Computed values

According to r²SCAN+rVV10, one N2 molecule in amorphous TiSi2O6 (at one cell's lowest site, centred 3.12 Å from the nearest atom of the undisturbed glass, closest contact N to Ti 2.60 Å, at rest) (remark: a learned potential made the glass; bonds of the glass change) has a net molecular charge (Bader) of -0.01 e, an intramolecular bond distance of 1.111 Å, a maximum displacement d_max of any glass atom of 0.70 Å and a strain energy E_strain of the host glass of 0.04 eV.
At the r²SCAN+rVV10 level, one H2O molecule in GeSe₂ with an amorphous structure (at rest in the lowest-energy site of one cell, centered 2.76 Å from the nearest atom of the pristine glass, shortest contact H–Se 2.35 Å) (remark: a learned potential made the glass) shows a net molecular charge (Bader) of -0.07 e, a bond length (maximum over the molecule's bonds) of 0.983 Å, a maximum displacement d_max of any glass atom of 0.22 Å and a strain energy E_strain of the host glass of 0.08 eV.
At the r²SCAN+rVV10 level, one triplet O2 molecule in Nb₂O₅ with an amorphous structure (at one cell's bottleneck, in a ring of 8 Nb and 8 O atoms, centred 1.94 Å from the nearest atom of the undisturbed glass, closest contact O to O 2.37 Å, at the transition state) (remark: a learned potential made the glass; bonds of the glass change; the search can miss sites where the gas takes an electron or reacts; a lower path may be missing) shows a net molecular charge (Bader) of -0.04 e, a guest-to-free-molecule spin moment ratio of 0.98, an intramolecular bond distance of 1.225 Å, a maximum displacement d_max of any glass atom of 1.31 Å, a strain energy E_strain of the host glass of 1.36 eV and a strain energy still stored in the matrix after removal of the gas species of 0.30 eV.